DFT results

We ran WC on Sc6CuAuIn4 in I4/mmm and found that its average DOS within approximately ±0.4 eV of the Fermi level is 0.849 states/eV per atom.

We ran MACE-MPA-0 (machine-learned potential) on Zr₂MoAg in P4/mmm and found that its elastic stiffness c44 is 31.87 GPa, its ν_H is 0.366, its longitudinal sound speed in the polycrystalline material is 4.512 km/s, its speed of sound (shear waves, polycrystal) is 2.076 km/s and its Debye temperature derived from elastic moduli is 258.7 K.

When MoP in P6̄m2 (ε_biax = -1.5% in the (112̄0) plane) is calculated with HSE03, the minimum optical phonon frequency ω_min at the Γ point (imaginary modes negative) is 431.7 cm⁻¹.

We ran PET-OMat-S (machine-learned potential) on Si₅GeSn₄ in I4̄m2 (at a pressure of 4 GPa) and found that its cell volume per atom is 25.1 Å3/atom.

We ran LDA on Zn₂Si in Fm3̄m and found that its average DOS within approximately ±0.2 eV of the Fermi level is 0.218 states/eV per atom, its Fermi velocity averaged over the Fermi surface is 10.21 10⁵ m/s, its G_Hill is 23.24 GPa, its aggregate Young's modulus Y (VRH) is 64.15 GPa, its elastic stiffness c11 is 110.9 GPa and its elastic stiffness c12 is 78.61 GPa.

We ran r2SCAN on PtAg₃ in P6₃/mmc and found that its cell volume per atom is 16.7 Å3/atom.

When Ni₃Si in Fm3̄m is calculated with HISS, the theoretical bandgap is 0.00 eV. As measured, Ni3Si (Pm-3m) has a band gap of 0 eV (metallic, no gap).

When LaYCu₂ in Fm3̄m is calculated with HSE06, the average DOS within approximately ±0.2 eV of the Fermi level is 0.570 states/eV per atom.

We ran SevenNet-0 (machine-learned potential) on TaPb₂CGe₂ in I4̄m2 and found that its cell volume per atom is 24.4 Å3/atom.

We ran r²SCAN+D3(BJ) on ZrSHCl in R3m (+1.2% uniaxial strain along [1-100]) and found that its cell volume per atom is 17.0 Å3/atom.

We ran LDA on TiPtNiZn in I4̄m2 (-2.25% strain along [100], no Poisson relaxation) (remark: doubtful: the average over energy may be far from the value at the Fermi level itself, and can even change the other way) and found that its average DOS within approximately ±0.2 eV of the Fermi level is 0.663 states/eV per atom.

We ran r2SCAN on In₃ScAl₂Sb₆ in Pmm2 and found that its speed of sound (shear waves, polycrystal) is 1.976 km/s and its Debye temperature derived from elastic moduli is 204.9 K.

When triclinic CaGe₂O₅ (ε_biax = +1% in the (100) plane) is calculated with r²SCAN+D3(BJ)-ATM, the strain energy is 2.158 meV atom⁻¹ and the mean biaxial stress (tension positive) is 3.036 GPa.

When KBeP in P6₃/mmc is calculated with r2SCAN, the cell volume per atom is 20.8 Å3/atom.

When WTaNbAl9 in Fmm2 is calculated with MACE-MPA-0 (machine-learned potential), the incompressibility is 160 GPa.

When Y₂GaSi₂ in Immm is calculated with LDA, the ΔE_f is -0.79 eV/atom.

We ran PBEsol+D3(BJ) on Mg₂CdZn₂Se₅ in R3m (ε_biax = +1% in the (0001) plane) and found that its cell volume per atom is 25.0 Å3/atom.

We ran rVV10 on Zr₃S₂Se₄ in P3m1 (keeping the Ti₃S₂Se₄ lattice) (remark: without LO-TO splitting) and found that its ω_max(Γ) is 350 cm⁻¹.

We ran PET-OMat-S (machine-learned potential) on Ti2RhSi2 in P4/mbm and found that its cell volume per atom is 14.7 Å3/atom.

When MgAg2SiSe4 in I-42m (-3% uniaxial strain along [001]) is calculated with PBEsol, the cell volume per atom is 24.4 Å3/atom.

We ran sX-LDA on InAu₂AsS₄ in P1 and found that its theoretical smallest valence-to-conduction band gap at the same k-point is 1.848 eV.

We ran AM05 on SnNb₄Ge₅ in R3m and found that its average DOS within approximately ±0.2 eV of the Fermi level is 0.838 states/eV per atom.

We ran PBEsol on Eu₂FeH₆ in Fm3̄m (ε_biax = -0.5% in the (001) plane) and found that its minimum optical phonon frequency ω_min at the Γ point (imaginary modes negative) is 109.2 cm⁻¹.

When CdNbCu₄ in F4̄3m is calculated with PET-OMat-S (machine-learned potential), the ΔE_f is 0.13 eV/atom.